When rhombohedral AgYO2 (R-3m) is calculated with DFT-r2SCAN (remark: no self-trapped carrier was found), the STH binding energy is 0.00 eV.

We ran DFT-r2SCAN on triclinic Na6Ca4O26S6 (P1) and found that its STH binding energy is 1.71 eV and its STH level depth is 3.38 eV.

When Ca6Te2O13 (P1) is calculated with DFT-r2SCAN, the STH binding energy is 1.18 eV and the STH level depth is 2.55 eV.

We ran r2SCAN+rVV10 on monoclinic NaAgAl2(CO3)2(OH)4 (C2/m) and found that its STH binding energy is 0.92 eV and its STH level depth is 2.13 eV.

We ran DFT-r2SCAN on alpha-LiGaO2 (R-3m) and found that its STH binding energy is 0.65 eV and its STH level depth is 1.92 eV.

We ran DFT-r2SCAN on orthorhombic Rb2O2 (Immm) and found that its STH binding energy is 0.68 eV and its STH level depth is 1.69 eV.

We ran DFT-r2SCAN on ZnBe2S3 (Cmc21) (remark: no self-trapped carrier was found) and found that its STH binding energy is 0.00 eV.

When rhombohedral InZn4Na3F12 (R3) is calculated with r2SCAN+rVV10, the STH binding energy is 1.62 eV and the STH level depth is 3.19 eV.

We ran r2SCAN+rVV10 on tetragonal CdMg9K17OF35 (I4mm) and found that its STH binding energy is 1.48 eV and its STH level depth is 2.99 eV.

We ran DFT-r2SCAN on cubic MoBeO4 (Pm-3n) and found that its STH binding energy is 0.60 eV and its STH level depth is 1.45 eV.

We ran DFT-r2SCAN on orthorhombic SnSrO3 (Pnma) and found that its STH binding energy is 0.38 eV and its STH level depth is 1.34 eV.

When tetragonal Mg2Rb2BrCl5 (P4/mmm) is calculated with r2SCAN+rVV10, the STH binding energy is 0.25 eV and the STH level depth is 1.19 eV.